First-principles data

Pca2₁ ZrO2 with 12.5% Ga on cation sites, compensated by vacancies on 3.12% of O sites, polar-phase (001) in-plane lattice, ε_∥ = -2%, this phase in its lowest-energy epitaxial orientation, single quasirandom Zr28Ga4O62 supercell by r2SCAN meta-GGA (remark: not checked against measurements) → energy difference ΔE w.r.t. the monoclinic (m) film 10.9 meV per formula unit